MS0 predicts that CaPtSi₃ (I4mm) has a density of states N(E) averaged over approximately EF ± 0.2 eV of 0.270 states/eV per atom.